Simulation summary

| compound | symmetry | theory | optical dielectric constant (real part, 633 nm) | imaginary dielectric function ε2(633 nm) |
|---|---|---|---|---|
| tetragonal SrAu2Ge2 | I4/mmm, no. 139 | r²SCAN | 6.1 | 12 |